DFT results

According to HSE, a complex of Cl substituting for C and vanadium substituting for Si in 4H-silicon carbide (4H polytype, charge -1, spin 3/2, on the hexagonal site of C and the hexagonal site of Si, about Cs symmetry, nucleus: C with 4 Si at 1.87 to 1.90 Å, 3.3 Å from the atom with the most spin, mean of 2 alike) has a principal ¹³C hyperfine coupling constant of smallest magnitude of 4.46 MHz, a middle principal component of the carbon-13 HFC tensor (ordered by magnitude) of 4.50 MHz, a largest-magnitude principal value of the ¹³C hyperfine tensor of 7.70 MHz and a part of the ¹³C hyperfine constant a_iso due to core-electron spin polarization of -0.47 MHz.

According to r2SCAN ΔSCF on r2SCAN+rVV10 geometries, an N atom (in C4H12NSi; bonded to 2 C and Si) of the adsorbed product of the step N-H* + SiH2(NEt2)2 → N-SiH2(NEt2)* + HNEt2 on (111)-oriented TiN with one NH on every N site of the next growth layer (coverage 1.08 per nm²) (remark: its lab check passed, but had no case like this; an idealized termination; the product may have lower forms) has an initial-state contribution to the N 1s core-level shift relative to the substrate peak of 0.02 eV.

At the LAK on r2SCAN geometries level, a Ga atom (bonded to 4 O; 2.94 Å from the defect) at an O vacancy (charge +2; the missing O was bonded to 3 In; nearest metals In at 2.3 Å, In at 2.6 Å, Ga at 2.9 Å, In at 3.3 Å and Ga at 3.4 Å) in amorphous In-Ga oxide (In:Ga = 2:1) (remark: such values missed their lab check; a learned potential made the glass) shows a quadrupole interaction constant C_Q of the ⁷¹Ga nucleus of 19.1 MHz.

At the LAK on r2SCAN geometries level, an In atom (bonded to 5 O; 3.95 Å from the defect) at an O vacancy holding one H (charge +1; as H on metal; the missing O was bonded to 2 In and 1 Ga; nearest metals Ga at 1.9 Å, In at 1.9 Å, In at 2.5 Å, Ga at 2.9 Å and Zn at 3.0 Å) in In-Ga-Zn oxide (amorphous, 2:3:1 metal atomic ratio) (remark: such values missed their lab check, which had only other elements; a learned potential made the glass) shows a ¹¹⁵In C_Q of 333 MHz.

According to r²SCAN, an O atom (bonded to 1 Ga and 2 Zn at 1.81 to 1.98 Å) in amorphous Ga-Zn oxide (Ga:Zn = 1:1) (defect-free, quenched sample 4) (remark: such values missed their lab check; a learned potential made the glass) has a ¹⁷O NMR quadrupolar coupling parameter C_Q of 5.25 MHz and an EFG asymmetry parameter η of 0.72.

At the r²SCAN level, a Zn atom (bonded to 5 O; 3.45 Å from the defect) at interstitial H (charge -1; as H on metal; nearest metals Ga at 1.7 Å, Ga at 1.9 Å, Ga at 2.8 Å, Ga at 2.9 Å and In at 3.3 Å) in amorphous In-Ga-Zn oxide (In:Ga:Zn = 3:2:1) (remark: such values missed their lab check; a learned potential made the glass; usually not the lowest form at this charge; the sign means little, as η is near 1) shows an electric quadrupole interaction constant C_Q(⁶⁷Zn) of -11.4 MHz and an EFG asymmetry parameter η of 0.97.

According to r²SCAN, an O atom (bonded to 2 In, 1 Ga and 1 Zn; 3.28 Å from the defect) at an O vacancy (charge 0; the missing O was bonded to 2 In and 2 Zn; nearest metals In at 1.6 Å, In at 1.9 Å, Zn at 2.3 Å, Zn at 2.7 Å and Zn at 2.9 Å) in In-Ga-Zn oxide (amorphous, 5:1:6 metal atomic ratio) (remark: such values missed their lab check; a learned potential made the glass) has a ¹⁷O NMR quadrupolar coupling parameter C_Q of 3.38 MHz and an EFG asymmetry parameter η of 0.67.

At the r²SCAN level, cleavage through a sheet of Ag on Cu sites in the (111) plane of Cu in Fm-3m (6.03 Ag per nm² or 1 per 3 primitive cells of the plane, neutral cell, cut between atomic planes 2.06 Å apart) (remark: not checked against measurements) shows an ideal work of separation to form two relaxed surfaces of 2.61 J/m².

At the optB88-vdW//rev-vdW-DF2 level, the reaction Si2H6* → SiH3SiH2* + H* on Ni/Si-terminated NiSi(010) (axes b < a < c) (remark: not checked against measurements; an adsorbate has partly split) shows an energy change of the surface reaction, each species adsorbed on its own of -0.56 eV.

At the r²SCAN level, the complex of an interstitial N atom and a substitutional P_Ru defect in ruthenium (Ru) in P63/mmc, No. 194 (96-site supercell) (remark: not checked against measurements; the interaction reaches far, so further shells and periodic images may matter) shows a maximum binding energy among the configurations examined (attraction positive) of 1.155 eV.

At the PBEsol + non-self-consistent spin-orbit coupling on rescaled r2SCAN geometries level, a freestanding 1.11-nm-thick (110)-oriented thin film of tantalum carbide (TaC) in Fm-3m, No. 225 (7 atomic layers) shows an electronic density of states at the Fermi energy, N(EF) of 0.360 states/(eV atom).

According to HSE, a regular O atom (as a self-trapping site) near the interface of amorphous HfO2 on amorphous InGaZn4O7 (2.3 Å into the amorphous InGaZn4O7 from interface 1, at a site bonded to 1 Ga + 1 In + 1 Zn, Fermi level at the VBM of amorphous InGaZn4O7) (remark: one site in one model; not checked against measurements) has a formation energy referenced to the neutral as-built site, charge state 0 of 0.00 eV.